| compound | space group | case | theory | remark | result |
|---|---|---|---|---|---|
| Ta4N5 | I4/m, No. 87 | point defect Cu_N, lowest-energy inequivalent site, rich limits bounded by the elemental phases or spontaneous vacancy formation, competing compounds not considered | DFT (r2SCAN) | not checked against measurements | Cu impurity formation energy in the Ta-rich limit, referenced to bulk Cu 1.61 eV; Cu impurity formation energy in the N-rich limit, referenced to bulk Cu 3.18 eV |
| Ni (nickel) | Fm-3m, No. 225 | point defect F_i, FM order, most stable configuration, 4 Ni around F, F from HF decomposition with H2 evolution | PBEsol on rescaled RPBE geometries | not checked against measurements | solution energy without ZPE correction 4.66 eV; E_sol incl. RPBE ZPE 4.62 eV |
| amorphous Ti42C17N41 with one added Rh atom | - | relaxation started from the biggest holes in the network, averaged over sites | DFT (r2SCAN) | not checked against measurements; a learned potential made the glass | E_sol (ref. bulk Rh) 0.24 eV |
| TiSi2 (titanium disilicide) | Fddd, No. 70 | point defect Mg_i | DFT (r2SCAN) | not checked against measurements; a lower, disordered structure isn't counted; it pushes an atom of Si off its site | dissolution energy of Mg, referenced to bulk Mg 3.75 eV |
| amorphous W2N with one added Ge atom | - | relaxation started from the biggest holes in the network, averaged over sites | RPBE on r2SCAN geometries | not checked against measurements; a learned potential made the glass; the glass settled further at some sites | E_sol (ref. bulk Ge) 0.78 eV |
| Ti2CN | I41/amd | Cu on Ti's site, an ordered alloy | RPBE on r2SCAN geometries | not checked against measurements | Cu impurity formation energy, referenced to bulk Cu and bulk Ti 5.10 eV |
| TiTaN2 | I41/amd, No. 141 | point defect Ni_N, alloy with ordered site occupancies | RPBE on r2SCAN geometries | not checked against measurements | dissolution energy of Ni with bulk Ni and N2 as reference states 3.79 eV |
| amorphous La2O3 | - | one H2O molecule, at one cell's lowest site, centred 2.48 Å from the nearest atom of the undisturbed glass, closest contact H to O 1.47 Å | rev-vdW-DF2 on r2SCAN+rVV10 geometries | not checked against measurements; a learned potential made the glass; for the intact gas, which may also react with the glass; a structure isn't fully relaxed | incorporation energy E_inc (free-gas reference, negative means bound) -1.11 eV |
| PSG with a 1:8 P:Si atomic ratio (modeled as Si32P4O74) | - | one H2 molecule, most stable location in one simulation box, center-to-nearest-atom distance in undisturbed glass: 3.02 Å, shortest contact: H···O 2.79 Å | rev-vdW-DF2 on r2SCAN+rVV10 geometries | not checked against measurements; the glass is a bond-switching model | incorporation energy E_inc (free-gas reference, negative means bound) -0.17 eV |
| amorphous SiO2 with one OH group to six Si, containing one interstitial La atom | - | total charge +2, E_F halfway between the band edges, sample mean over cells with the metal at each cell's lowest-energy site | HSE06 on r2SCAN geometries | not checked against measurements; the glass is a bond-switching model; charge or spin leaves the guest in some cells | E_sol vs. isolated La atom -5.55 eV |
| Ti2N (dititanium nitride) | P42/mnm, No. 136 | F bound to the N vacancy, relative to the defect-free crystal, F adjacent to 6 Ti, HF as F source and H2 as by-product, pure N as reservoir for the removed N | RPBE on rescaled r2SCAN geometries | not checked against measurements | solution energy without ZPE correction 3.67 eV; zero-point-corrected dissolution energy (zero-point term from r²SCAN) 3.62 eV |
| TaN (tantalum nitride) | P-6m2, No. 187 | point defect Si_Ta | RPBE on r2SCAN geometries | not checked against measurements | Si impurity formation energy, referenced to bulk Si and bulk Ta 3.72 eV |
| Ti2AlN | P63/mmc, No. 194 | point defect Cu_Ti | optB86b-vdW on r2SCAN geometries | not checked against measurements | Cu impurity formation energy, referenced to bulk Cu and bulk Ti 2.96 eV |
| regular-density glassy SiO2 (structure created by bond switching) | - | one CO2 molecule, most favorable site in one cell, center to nearest glass atom 2.98 Å before insertion, shortest contact after insertion 2.85 Å for O–O | PBE0-D3(BJ) on r2SCAN+rVV10 geometries | not checked against measurements; the glass is a bond-switching model | incorporation energy E_inc (free-gas reference, negative means bound) -0.39 eV |
| Al3Sc | Pm-3m | Ge on Al's site | RPBE on r2SCAN geometries | not checked against measurements | Ge impurity formation energy, referenced to bulk Ge and bulk Al 0.29 eV |
| TiC (titanium carbide) | Fm-3m, No. 225 | point defect Ru_Ti, chemical potentials bounded by the elemental phases or spontaneous vacancy formation, competing compounds not considered | PBEsol on r2SCAN geometries | not checked against measurements | Ru impurity formation energy in the Ti-rich limit, referenced to bulk Ru 1.95 eV; Ru impurity formation energy in the C-rich limit, referenced to bulk Ru 1.28 eV |
| amorphous SiBCN (hydrogen content 8 at.%, cell composition Si28B24N54C8H10) | - | one triplet O2 molecule, most stable location in one simulation box, center-to-nearest-atom distance in undisturbed glass: 2.82 Å, shortest contact: O···H 2.57 Å | rev-vdW-DF2 on r2SCAN+rVV10 geometries | not checked against measurements; the glass is a bond-switching model; the search can miss sites where the gas takes an electron or reacts | incorporation energy E_inc (free-gas reference, negative means bound) -0.34 eV |
| Pd2Si | P-62m | interstitial N, most stable site, N next to 2 Si, N taken from N2 gas | PBEsol on rescaled r2SCAN geometries | not checked against measurements | solution energy without ZPE correction 1.97 eV; zero-point-corrected dissolution energy (zero-point term from r²SCAN) 1.96 eV |
| TaSi2 (tantalum disilicide) | P6222, No. 180 | point defect Na_i | optB86b-vdW on r2SCAN geometries | not checked against measurements; it pushes an atom of Si off its site | dissolution energy of Na, referenced to bulk Na 6.51 eV |
| Rh (rhodium) | Fm-3m, No. 225 | point defect I_i, lowest-energy site, I referenced to gas-phase I2 | r2SCAN+rVV10 on rescaled r2SCAN geometries | not checked against measurements; the small cell strains the interstitial, raising its energy | solution energy without ZPE correction 8.45 eV; zero-point-corrected dissolution energy (zero-point term from r²SCAN) 8.49 eV |
| TiAl3 (titanium trialuminide) | I4/mmm, No. 139 | point defect Sn_Ti, chemical potentials bounded by the elemental phases or spontaneous vacancy formation, competing compounds not considered | optB86b-vdW on r2SCAN geometries | not checked against measurements | Sn impurity formation energy in the Ti-rich limit, referenced to bulk Sn 3.09 eV; Sn impurity formation energy in the Al-rich limit, referenced to bulk Sn 1.48 eV |
| TiAlN2 | I41/amd, No. 141 | point defect F_i, most stable site, F takes a site of N and pushes that atom out, F next to 2 Al and 3 Ti and 1 N, host N displaced off the lattice sites, F taken from F2 gas | PBEsol on rescaled r2SCAN geometries | not checked against measurements | solution energy without ZPE correction 1.89 eV; zero-point-corrected dissolution energy (zero-point term from r²SCAN) 1.93 eV |
| CuAl2 | I4/mcm | C trapped at a vacancy of Al, C next to 4 Al, including the vacancy's formation, C taken from diamond, removed Al referred to the pure element | r2SCAN+rVV10 on rescaled r2SCAN geometries | not checked against measurements | solution energy without ZPE correction 2.34 eV |
| amorphous organosilicate dielectric (SiCOH) with a CH2 bridge fraction of 0.25 (model composition Si32C16O48H32) | - | one He atom, most stable location in one simulation box, center-to-nearest-atom distance in undisturbed glass: 2.79 Å, shortest contact: He···H 2.80 Å | r2SCAN+rVV10 | not checked against measurements; the glass is a bond-switching model | incorporation energy E_inc (free-gas reference, negative means bound) -0.03 eV; ZPE correction to the solution energy 0.01 eV |
| ZrB2 (zirconium diboride) | P6/mmm, No. 191 | point defect Cu_Zr | DFT (r2SCAN) | not checked against measurements; may not be converged with the cell's size | Cu impurity formation energy, referenced to bulk Cu and bulk Zr 4.93 eV |
| interstitial Ru atom in Si-rich hydrogenated amorphous silicon nitride (a-SiN:H) containing 13 at.% H | - | total charge +2, E_F halfway between the band edges, sample mean over cells with the metal at each cell's lowest-energy site | PBEsol on r2SCAN geometries | not checked against measurements; the glass is a bond-switching model | E_sol (ref. bulk Ru) 2.40 eV; E_sol vs. isolated Ru atom -5.37 eV |
| Ru | P63/mmc | interstitial B, most stable site, B next to 6 Ru, B taken from α-rhombohedral B | PBEsol on rescaled r2SCAN geometries | the same calculation in r2SCAN missed its lab check on heats of solution | solution energy without ZPE correction 1.03 eV |
| an extra Rh atom in hydrogenated amorphous silicon carbonitride (SiCN:H) with 39% H | - | charge 0, mean over cells' lowest sites | HSE06 on r2SCAN geometries | not checked against measurements; the glass is a bond-switching model | E_sol vs. isolated Rh atom -2.99 eV |
| Nb2N | P-31m | interstitial Cu | DFT (r2SCAN) | not checked against measurements | dissolution energy of Cu, referenced to bulk Cu 4.05 eV |
| low-k organosilicate glass (SiCOH) with a 2:3 CH3:Si ratio (Si27C18O45H54 supercell) | - | one HF molecule, most stable location in one simulation box, center-to-nearest-atom distance in undisturbed glass: 2.12 Å, shortest contact: H···O 1.59 Å | rev-vdW-DF2 on r2SCAN+rVV10 geometries | not checked against measurements; the glass is a bond-switching model | incorporation energy E_inc (free-gas reference, negative means bound) -0.45 eV |
| a-Ga2O3 | - | one H2 molecule, most stable location in one simulation box, center-to-nearest-atom distance in undisturbed glass: 2.31 Å, shortest contact: H···O 2.18 Å | r2SCAN+rVV10 | not checked against measurements; a learned potential made the glass; for the intact gas, which may also react with the glass; a lower site may be missing | incorporation energy E_inc (free-gas reference, negative means bound) 0.26 eV; ZPE correction to the solution energy 0.14 eV |
| a-HfSiO4 | - | one He atom, most stable location in one simulation box, center-to-nearest-atom distance in undisturbed glass: 2.76 Å, shortest contact: He···O 2.76 Å | r2SCAN+rVV10 | not checked against measurements; a learned potential made the glass | incorporation energy E_inc (free-gas reference, negative means bound) -0.03 eV; ZPE correction to the solution energy 0.02 eV |